Computed values

Crystal  Space group  Case  Theory  Length of lattice vector a [Å]  Length of lattice vector b [Å]  c-axis lattice parameter [Å]  ρ [g/cm³]  Mean nearest-neighbour (NN) spacing [Å]  Shortest Te–neighbor distance in the first coordination shell [Å]
Mo₄Te₇Se  Cm, No. 8  under biaxial strain of -1.2% in the (100) plane  r2SCAN+rVV10  29.04  3.473  6.014  7.587  2.669  2.709